Calculated properties

## Magnéli phase V4O7
r²SCAN results
bulk modulus: 215 GPa

## B4 MgS
HSE06+D3 results
calculated smallest direct gap: 4.72 eV
crystallographic density D_x: 2.14 g/cm³
signed distance to the hull of all other phases (positive above): 108 meV per atom
experimental value: MgS (cubic, Fm-3m): density = 2.68 g/cm³ (theoretical density)

## Ru2Sn (Pnma, no. 62)
r2SCANh results
formation enthalpy: 0.1 eV atom⁻¹

## SrSmAlO4 (I4mm, no. 107)
DD-r2SCANH results
remark: 4f levels left out
calculated band gap: 6.0 eV

## HfNi3 (Pmmn, no. 59)
r2SCAN+rVV10 results
crystallographic density D_x: 11.72 g/cm³
signed distance to the hull of all other phases (positive above): 65 meV per atom
crystal binding energy relative to isolated atoms: 5.80 eV atom⁻¹
N(E_F): 0.39 per eV per atom

## Y2AlGe (Amm2, no. 38), (001)-oriented surface
r²SCAN results
surface energy per unit area: 1.0 J/m^2

## La3Pt4In7 (C2/m, no. 12)
r2SCAN+rVV10 results
crystallographic density D_x: 10.40 g/cm³
signed distance to the hull of all other phases (positive above): 10 meV per atom
crystal binding energy relative to isolated atoms: 4.86 eV atom⁻¹
N(E_F): 0.48 per eV per atom

## TcFe4 (Fmmm, no. 69), (111)-oriented surface
r²SCAN results
surface energy per unit area: 2.6 J/m^2

## Tl2SnAs2O6 (P-3m1, no. 164)
r2SCAN+rVV10 results
crystallographic density D_x: 7.04 g/cm³
signed distance to the hull of all other phases (positive above): 17 meV per atom
crystal binding energy relative to isolated atoms: 4.22 eV atom⁻¹

## Na3AlTe3 (P2_1/c, no. 14)
the study of doping limits (r2SCAN, against HSE06's band edges) results
n-type pinning energy below the CBM: 0.75 eV

## double perovskite Ba2YSbO6
r²SCAN results
calculated band gap: 4.7 eV

## ordered CuIn0.5Al0.5S2 (I-4, no. 82)
r2SCAN+rVV10 results
minimum swap energy ΔE_swap over pairs of unlike atoms: 0.09 eV

## ordered Mg0.25Cd0.25Zn0.5Te (I-4, no. 82)
r²SCAN results
formation enthalpy: -0.7 eV atom⁻¹

## cubic antiperovskite Mg3SbN
HSE06 results
N_v*K* for holes (HSE06): 2.1
hole mass m_h along the lowest-mass direction with the HSE06 hybrid functional: 0.34 m₀
HSE06-calculated hole mass m_h along the highest-mass direction: 0.34 m₀
smallest HSE06-calculated vertical energy distance from the hole band to the next band near the VB edge: 0.00 eV
assured HSE06 complexity factor for holes: 2.1
assured DOS mass m_d* for holes from HSE06: 0.56 m₀

## AgCuZnSnSe4 (I-4)
r2SCAN+rVV10 results
formation enthalpy: -0.4 eV atom⁻¹

## ordered In0.75Al1.25O3 (Ia-3d, no. 230)
HSE06 results
net spin moment: 0.0 μB/atom

## CuBe2GaTe4 (I-4, no. 82), (103)-oriented surface
r²SCAN results
surface energy per unit area: 0.5 J/m^2

## Y2Hf2N3 (C2/m, no. 12)
r²SCAN results
shear modulus G: 114 GPa
Young modulus: 278 GPa

## HfTiC (C2/m, no. 12), dilute Yb solute
r²SCAN results
E_sol(Yb): 1.13 eV
Yb solution enthalpy at saturation: 1.13 eV
ΔV per Yb atom: 6.5 Å3

## BaNdGaO4 (P2_12_12_1, no. 19)
HSEsol results
remark: 4f levels left out
calculated band gap: 5.5 eV

## Zn3InAlO6 (R3m, no. 160)
HSE06 results
calculated smallest direct gap: 3.10 eV
calculated E_g^SOC: 3.09 eV

## chalcopyrite CuAlTe2, (110)-oriented surface
the study of adsorption in HSE06+D4 (starting from r2SCAN+rVV10's structures) results
ΔE_ads(CO) at the HSE06-D4 level: -0.65 eV

## Na2Ni7O14 (P-1, no. 2)
r2SCANh results
net spin moment: 0.0 μB/atom

## AuSCN (R3m, no. 160)
r²SCAN results
cell volume per atom: 21 Å³/atom

## Li4Pd3 (I4/mmm, no. 139)
r²SCAN results
bulk modulus: 53 GPa

## Zr3Mn4Si4 (Immm, no. 71)
r²SCAN results
largest site-resolved magnetic moment: 2.97 μ_B
J_s: 0.00 T
magnitude of the spin polarisation P at the Fermi energy: 0.00 %
energy of the lowest non-ferromagnetic order relative to the ferromagnetic state: -67 meV per magnetic atom

## K3BP2 (C2/c, no. 15)
r2SCAN+rVV10 results
bulk modulus: 22 GPa

## CaAcIn (P63/mmc)
PBEsol results
formation enthalpy: -0.4 eV atom⁻¹

## Sc3MoN4 (I-43m, no. 217)
derived from HSE06, and from the study of doping limits (r2SCAN, against HSE06's band edges) results
energy difference between the n-type and p-type doping limits: 1.21 eV

## CaPtF6 (R-3), (01-12) surface
r²SCAN results
surface energy per unit area: 0.4 J/m^2

## BaDyCuTe3 (Cmcm, no. 63)
r²SCAN results
shear modulus G: 19 GPa
Young modulus: 49 GPa

## HgAs2O6 (P-31m, no. 162)
HSE06 results
calculated band gap: 2.6 eV